First-principles data

We ran r2SCAN+rVV10 on a loss peak (mostly the bend of OH bonded to In and Si) in the infrared difference spectrum (after less before, reacting groups only, field normal to the surface, 20 cm-1 line width) of the step In-O-H* + HfCl4 → In-O-HfCl3* + HCl (earlier: InMe3 binds at O-H and loses Me as CH4, then H2O replaces the grafted group's Me with OH, releasing CH4 (twice)) on OH-terminated α-cristobalite SiO2(101) with 4.9 single Si-OH groups per nm² (in-plane cell area of 1.6 nm²) (remark: such values missed their lab check in r2SCAN+rVV10; the product may have lower forms) and found that its ω_harm is 1112 1/cm.